According to r2SCAN+rVV10, polar orthorhombic (Pca21) HfO2 with Y on 6.25% of the cation sites and Ta on 6.25% of the cation sites ((001) film at 0% biaxial strain, one quasi-random Hf28Y2Ta2O64 cell, lowest unconstrained path found for polarization reversal in 32 formula units) has a V‡ per cation site of 33.29 Å³ and a calculated VBM–CBM gap (at the transition state) of 4.28 eV.

At the r2SCAN+rVV10 level, Ge,Sn-codoped polar orthorhombic ZrO2 (Pca2₁) with 6.25% Ge and 6.25% Sn on the cation sites (stress-free, single Zr28Ge2Sn2O64 special quasirandom structure, collective polarization reversal through the nonpolar tetragonal intermediate) shows a V‡ per cation site of 33.96 Å³ and a calculated VBM–CBM gap (at the transition state) of 4.16 eV.

At the r2SCAN+rVV10 level, Ba,Nb-codoped polar orthorhombic Hf0.5Zr0.5O2 (Pca2₁) with 6.25% Ba and 12.5% Nb on the cation sites (stress-free, Hf13Zr13Nb4Ba2O64 SQS supercell, one configuration) shows an average volume per cation of 34.16 Å³ and a mean anion polar displacement (fluorite reference) of 0.301 Å.

At the r2SCAN+rVV10 level, Sc,P-codoped polar orthorhombic Hf0.5Zr0.5O2 (Pca2₁) with 9.38% Sc and 9.38% P on the cation sites (σ = 0, Hf13Zr13Sc3P3O64 SQS (one configuration), homogeneous P reversal through Pbcm, O anions traversing the metal planes) shows a V‡ per cation site of 33.23 Å³ and a calculated VBM–CBM gap (at the transition state) of 3.95 eV.

At the r2SCAN+rVV10 level, wurtzite ZnO with Cd on 8.33% of the cation sites ((0001) film at -2% biaxial strain, one quasi-random Zn44Cd4O48 cell) shows an average volume per cation of 23.58 Å³, a c/a of 1.675, an average internal structural parameter u of 0.3694 and a mean in-plane stress (tensile positive) of -4.2 GPa.

According to r2SCAN+rVV10, wurtzite GaN with Li on 8.33% of the cation sites and Ti on 16.7% of the cation sites (stress-free, one quasi-random Ga36Ti8Li4N48 cell, uniform polarization reversal through the layered hexagonal structure) has a V‡ per cation site of 21.99 Å³, a c/a ratio at the transition state of 1.352 and a calculated VBM–CBM gap (at the transition state) of 1.32 eV.

At the r2SCAN+rVV10 level, wz-AlN with a cation-site Nd concentration of 4.17% (zero stress, single Al46Nd2N48 SQS, lowest-energy unconstrained switching path found, 48 f.u. reversed) (remark: 4f levels left out) shows a V‡ per cation site of 21.89 Å³, a c/a ratio at the transition state of 1.629 and a calculated VBM–CBM gap (at the transition state) of 4.02 eV.

At the r2SCAN+rVV10 level, polar orthorhombic (Pca21) HfO2 with Ba on 6.25% of the cation sites and compensating vacancies on 3.12% of the O sites ((111) film at +2% biaxial strain, one quasi-random Hf30Ba2O62 cell) shows an average volume per cation of 34.30 Å³, a mean anion polar displacement (fluorite reference) of 0.216 Å and a mean in-plane stress (tensile positive) of 3.1 GPa.

At the r2SCAN+rVV10 level, wurtzite AlN with Zn on 8.33% of the cation sites and Ti on 8.33% of the cation sites ((0001) film at -1% biaxial strain, one quasi-random Al40Zn4Ti4N48 cell, uniform polarization reversal through the layered hexagonal structure) shows a V‡ per cation site of 18.87 Å³, a c/a ratio at the transition state of 1.454 and a calculated VBM–CBM gap (at the transition state) of 1.46 eV.

At the r2SCAN+rVV10 level, GaN with dual cation substitution by Mg (16.7%) and Hf (16.7%) in the layered-hexagonal (h-BN-type) phase, layers held planar (pinned to the wurtzite polymorph's (0001) surface mesh, biaxial in-plane strain of -2%, cation disorder from a single Ga32Mg8Hf8N48 SQS) shows an average volume per cation of 22.77 Å³, a c/a of 1.586 and a mean in-plane stress (tensile positive) of -28.6 GPa.

At the r2SCAN+rVV10 level, Pca2₁ ZrO2 with 6.25% La on cation sites, compensated by vacancies on 1.56% of O sites ((001) film, 0% biaxial strain, one Zr30La2O63 SQS, lowest-barrier unconstrained switching path found, 32 f.u.) shows a V‡ per cation site of 34.59 Å³ and a calculated VBM–CBM gap (at the transition state) of 4.27 eV.

According to r2SCAN+rVV10, polar orthorhombic ZrO2 with Sn substituting for 6.25% of the cations ((001)-oriented film at 0% epitaxial strain, biaxial, one Zr30Sn2O64 special quasirandom structure, uniform switching in which polar layers become spacers and vice versa) has a V‡ per cation site of 33.99 Å³ and a calculated VBM–CBM gap (at the transition state) of 4.48 eV.

According to r2SCAN+rVV10, wurtzite Al0.75Sc0.25N co-doped with Ti on 8.33% of cation sites and C on 8.33% of anion sites (unstressed, one Al32Sc12Ti4C4N44 SQS, uniform polarity inversion across the flat-layer hexagonal state) has a V‡ per cation site of 21.85 Å³, a c/a ratio at the transition state of 1.290 and a calculated VBM–CBM gap (at the transition state) of 1.40 eV.

At the r2SCAN+rVV10 level, AlN with dual cation substitution by Mg (8.33%) and Hf (8.33%) in the layered-hexagonal (h-BN-type) phase, layers held planar (pinned to the wurtzite polymorph's (0001) surface mesh, biaxial in-plane strain of -3%, cation disorder from a single Al40Mg4Hf4N48 SQS) shows an average volume per cation of 19.19 Å³, a c/a of 1.523 and a mean in-plane stress (tensile positive) of -50.8 GPa.

According to r2SCAN+rVV10, zb-AlN:In,La with In on 4.17% and La on 4.17% of cation sites (stress-free, Al44In2La2N48 SQS supercell, one configuration) has an average volume per cation of 21.86 Å³.

At the r2SCAN+rVV10 level, the polar Pca2₁ phase of ZrO2 with 6.25 cat.% V and N on 3.12% of anion sites (stress-free, single Zr30V2O62N2 special quasirandom structure, collective polarization reversal through the nonpolar tetragonal intermediate) shows a V‡ per cation site of 33.94 Å³ and a calculated VBM–CBM gap (at the transition state) of 2.26 eV.

At the r2SCAN+rVV10 level, polar orthorhombic Hf0.5Zr0.5O2 with Ce substituting for 12.5% of the cations ((001)-oriented film at +2% epitaxial strain, biaxial, one Hf14Zr14Ce4O64 special quasirandom structure, uniform switching in which polar layers become spacers and vice versa) shows a V‡ per cation site of 35.67 Å³ and a calculated VBM–CBM gap (at the transition state) of 2.30 eV.

According to r2SCAN+rVV10, antipolar orthorhombic (Pbca) HfO2 with Y on 12.5% of the cation sites and compensating vacancies on 3.12% of the O sites (clamped to the polar phase's (001) plane at +2% biaxial strain, in its own lowest orientation, one quasi-random Hf28Y4O62 cell) has an average volume per cation of 34.35 Å³ and a mean in-plane stress (tensile positive) of 5.9 GPa.

According to r2SCAN+rVV10, wurtzite AlN alloyed with Li and Hf at 4.17% and 8.33% of the cation sites, respectively (zero stress, single Al42Hf4Li2N48 SQS, lowest-energy unconstrained switching path found, 48 f.u. reversed) has a V‡ per cation site of 21.90 Å³, a c/a ratio at the transition state of 1.604 and a calculated VBM–CBM gap (at the transition state) of 3.41 eV.

According to r2SCAN+rVV10, polar orthorhombic (Pca21) ZrO2 with Ba on 3.12% of the cation sites and W on 3.12% of the cation sites (stress-free, one quasi-random Zr30BaWO64 cell, uniform polarization reversal with oxygen crossing the cation planes, through Pbcm) has a V‡ per cation site of 33.64 Å³ and a calculated VBM–CBM gap (at the transition state) of 2.65 eV.

At the r2SCAN+rVV10 level, polar orthorhombic HfO2 with Ce substituting for 12.5% of the cations ((001)-oriented film at +2% epitaxial strain, biaxial, one Hf28Ce4O64 special quasirandom structure, uniform switching in which polar layers become spacers and vice versa) shows a V‡ per cation site of 35.30 Å³ and a calculated VBM–CBM gap (at the transition state) of 2.31 eV.

According to r2SCAN+rVV10, Pca2₁ HfO2 with 12.5% Gd on cation sites, compensated by vacancies on 3.12% of O sites ((001)-oriented film at 0% epitaxial strain, biaxial, one Hf28Gd4O62 special quasirandom structure, uniform switching in which polar layers become spacers and vice versa) (remark: 4f levels left out) has a V‡ per cation site of 34.01 Å³ and a calculated VBM–CBM gap (at the transition state) of 4.39 eV.

According to r2SCAN+rVV10, polar orthorhombic (Pca21) ZrO2 with Al on 12.5% of the cation sites and compensating vacancies on 3.12% of the O sites ((111) film at +2% biaxial strain, one quasi-random Zr28Al4O62 cell, uniform polarization reversal with oxygen crossing the cation planes, through Pbcm) (remark: the polar phase is strongly distorted) has a V‡ per cation site of 33.49 Å³ and a calculated VBM–CBM gap (at the transition state) of 4.16 eV.

At the r2SCAN+rVV10 level, ZnO (wurtzite), Si content 4.17% of cation sites, compensating cation vacancies 4.17% of cation sites (zero stress, single Zn44Si2O48 SQS, lowest-energy unconstrained switching path found, 48 f.u. reversed) shows a V‡ per cation site of 23.62 Å³, a c/a ratio at the transition state of 1.606 and a calculated VBM–CBM gap (at the transition state) of 1.23 eV.

At the r2SCAN+rVV10 level, rock-salt AlN co-doped with 16.7 at.% Ga and 16.7 at.% Gd (cation basis) (stress-free, Al32Ga8Gd8N48 SQS supercell, one configuration) shows an average volume per cation of 19.66 Å³.

According to r2SCAN+rVV10, wurtzite Al0.67Sc0.33N with 2.08% of the anions replaced by P (zero stress, single Al32Sc16PN47 SQS, lowest-energy unconstrained switching path found, 48 f.u. reversed) has a V‡ per cation site of 23.49 Å³, a c/a ratio at the transition state of 1.503 and a calculated VBM–CBM gap (at the transition state) of 2.85 eV.

According to r2SCAN+rVV10, wurtzite AlN alloyed with Li and P at 16.7% and 16.7% of the cation sites, respectively (zero stress, single Al32Li8P8N48 SQS, lowest-energy unconstrained switching path found, 48 f.u. reversed) (remark: the saddle is unconfirmed) has a V‡ per cation site of 20.47 Å³, a c/a ratio at the transition state of 1.586 and a calculated VBM–CBM gap (at the transition state) of 1.50 eV.

At the r2SCAN+rVV10 level, antipolar orthorhombic (Pbca) ZrO2 with Lu on 6.25% of the cation sites and compensating vacancies on 1.56% of the O sites (clamped to the polar phase's (001) plane at +2% biaxial strain, in its own lowest orientation, one quasi-random Zr30Lu2O63 cell) shows an average volume per cation of 34.55 Å³ and a mean in-plane stress (tensile positive) of 6.5 GPa.

According to r2SCAN+rVV10, polar orthorhombic (Pca21) ZrO2 with Ba on 6.25% of the cation sites and compensating vacancies on 3.12% of the O sites (clamped to the polar phase's (111) plane at +2% biaxial strain, in its own lowest orientation, one quasi-random Zr30Ba2O62 cell) (remark: the best-oriented polar phase is strongly distorted) has an average volume per cation of 35.07 Å³ and a mean in-plane stress (tensile positive) of 2.7 GPa.

At the r2SCAN+rVV10 level, layered hexagonal (held flat) ZnO with Li on 4.17% of the cation sites and Y on 4.17% of the cation sites (stress-free, one quasi-random Zn44Li2Y2O48 cell) shows an average volume per cation of 22.77 Å³ and a c/a of 1.304.

At the r2SCAN+rVV10 level, polar orthorhombic ZrO2 with Ti substituting for 12.5% of the cations (ε = 0% (biaxial), (001) film, Zr28Ti4O64 SQS supercell, uniform P reversal along the tetragonal-mediated path) shows a V‡ per cation site of 33.47 Å³ and a calculated VBM–CBM gap (at the transition state) of 3.48 eV.

According to r2SCAN+rVV10, polar orthorhombic Hf0.5Zr0.5O2 with Ce substituting for 6.25% of the cations ((001) film, +3% biaxial strain, one Hf15Zr15Ce2O64 SQS, lowest-barrier unconstrained switching path found, 32 f.u.) has a V‡ per cation site of 35.64 Å³ and a calculated VBM–CBM gap (at the transition state) of 2.30 eV.